Calculated properties

compound  space group  system  method  remark  result
alpha-aluminum(III) oxide  -  Y–O complex (Y_Al–O_i), charge +1, spin 1/2, about C1 symmetry, nucleus: O with 3 Al at 1.85 to 1.98 Å and 1 Y at 2.31 Å, 3.34 Å from the atom with the most spin  DD-PBE0 on HSE06 geometries  -  isotropic ¹⁷O hyperfine coupling a -12.6 MHz; axial ¹⁷O hyperfine coupling b (A∥ = a + 2b) -7.21 MHz; quadrupole coupling eQVzz/h of ¹⁷O 2.56 MHz; net spin on the atom (in its Voronoi cell) 0.039 electrons
hydroxylated monoclinic HfO2(-111), with 2.3 terminal OH and 2.3 bridging OH per nm², then modified (OH replaced by F: 4.6 per nm²)  -  recoil ejection of HfF from the surface, kick along the outward normal to the group HfF as a whole with ligands that it shared with its neighbours, which has 5 Hf-O, 1 Hf-F and 1 F-Hf bonds to the surface and whose Hf lies 1.19 Å below the highest atom, 1.31 nm² cell at 0 K, one trajectory after a recoil of 19.54 eV, the departing fragment being the kicked atoms with any ligands that hung on them, less any that have broken away  r2SCAN molecular dynamics  may be off, as the trajectory didn't conserve energy well  force pulling the departing fragment back (at 147.75 fs) 3.00 eV/Å; force pulling the departing fragment back (at 201.37 fs) 1.66 eV/Å; force pulling the departing fragment back (at 270 fs) 1.08 eV/Å
amorphous In-Ga-Zn-O (In:Ga:Zn = 1:2:1)  -  O atom (bonded to 2 Ga and 2 Zn; 2.80 Å from the defect) at an O vacancy holding two H (charge 0; as two H on metals; the missing O was bonded to 2 Ga and 1 Zn; nearest metals Ga at 1.7 Å, Zn at 2.6 Å, Ga at 2.6 Å, Ga at 3.1 Å and Ga at 3.1 Å)  DFT-r2SCAN  such values missed their lab check; a learned potential made the glass; includes a lasting rearrangement of the glass  quadrupole coupling C_Q of ¹⁷O 1.10 MHz; field-gradient asymmetry η 0.44
Al4Sb3As  P-43m  Ru on Al's site, an ordered alloy  DD-RSH-CAM  spin-orbit coupling matters here, and is left out; less sure for a partly filled d or f shell; a charge may not be stable  transition level above valence band (-1/-2) 1.44 eV; transition level below conduction band (-1/-2) 0.04 eV
beta-Si3N4  P63/m  C on N's site next to Mg on Si's site, charge 0, spin 1/2, on the N site with 3 Si at a mean 1.73 Å, about C1 symmetry  DD-PBE0 on HSE06 geometries  -  net spin on all the C atoms 0.68 electrons; net spin on all the Mg atoms 0.05 electrons; net spin on all the N atoms 0.21 electrons; net spin on all the Si atoms 0.05 electrons
orthorhombic diantimony triselenide  Pnma, #62  Rh substituting for Sb (Rh_Sb), 4c site, 5-fold coordinated by selenium, average site–Se distance 2.84 Å  r2SCAN+rVV10 with HSE06 band edges  less sure for a partly filled d or f shell; a charge may not be stable  transition level above valence band (0/-4) 1.16 eV; transition level below conduction band (0/-4) 0.25 eV
In0.5Ga0.5As(110) surface without adsorbates  -  recoil ejection of Ga from the surface, 50° off-normal (outward) kick at a random open azimuth to the Ga with 3 Ga-As bonds to the surface, height 0.84 Å below the highest atom, 11.49 eV, one trajectory, 1.46 nm² cell, 0 K  r2SCAN molecular dynamics  -  magnetic moment within the Ga's atomic spheres (at 117.13 fs) 0.00 μB; magnetic moment within the Ga's atomic spheres (at 137.31 fs) 0.00 μB; magnetic moment within the Ga's atomic spheres (at 164.89 fs) 0.03 μB; magnetic moment within the Ga's atomic spheres (at 193.82 fs) 0.14 μB
beta-gallium sesquioxide  C2/m, #12  C–Ca complex (C_O–Ca_Ga), charge 0, spin 1/2, on the O site with 3 Ga at a mean 1.91 Å and the Ga site with 6 O at a mean 2.00 Å, about C1 symmetry, nucleus: Ga with 5 O at 1.99 to 2.08 Å and 1 C at 2.06 Å, 2.06 Å from the atom with the most spin  DD-PBE0 on HSE06 geometries  the isotropic part lacks core polarization  isotropic ⁶⁹Ga hyperfine coupling a -55.3 MHz; axial ⁶⁹Ga hyperfine coupling b (A∥ = a + 2b) 5.98 MHz